Q: What does WC give for W₂NaO₄ (Fd-3m, No. 227) (remark: doubtful: the cells may be in different spin or electronic states, so their differences needn't come from the stated change)?
A: The DOS near E_F (about ±0.4 eV) is 0.680 states/eV per atom.

Task: estimate the r²SCAN result for CuLaBaBO₅ (P4bm, No. 100) (+1.5% shear strain between [001] and [100]).
Answer: DOS near E_F (about ±0.4 eV) 0.098 states/eV per atom, strain-induced change in total energy 0.422 meV per atom and shear stress τ 0.683 GPa

Task: estimate the GGA-PBE result for Al₁₀WNb (P312, No. 149) (-0.75% biaxial strain in the (0001) plane) (remark: doubtful).
Answer: DOS near E_F (about ±0.4 eV) 0.306 states/eV per atom

Task: estimate the WC result for In (I4/mmm) (remark: doubtful).
Answer: DOS near E_F (about ±0.4 eV) 0.488 states/eV per atom

Task: estimate the GGA-PBEsol result for Al₂CoNb (P4/mmm, No. 123) (no spin).
Answer: DOS near E_F (about ±0.4 eV) 0.805 states/eV per atom and energy difference ΔE relative to the calculation started from ferromagnetic (FM) order 3.26 meV per Co atom

Q: What does LAK give for Mo₅B₂Si (T2)?
A: The DOS near E_F (about ±0.4 eV) is 0.572 states/eV per atom.

Q: What does LDA give for AlTi₆SiC₄ (P-6m2, No. 187)?
A: The DOS near E_F (about ±0.4 eV) is 0.310 states/eV per atom.

Task: estimate the GGA-PBEsol result for Ir₆LaLuB₄ (P6/mmm, No. 191).
Answer: DOS near E_F (about ±0.4 eV) 0.361 states/eV per atom